First-principles data

* Sc3Cu2AuSi3 [Amm2, No. 38]: LDA (remark: doubtful: it includes the strain energy of another functional's geometry) ΔE_mix vs. P31m ScCuSi and P31m ScAuSi -5.413 meV atom⁻¹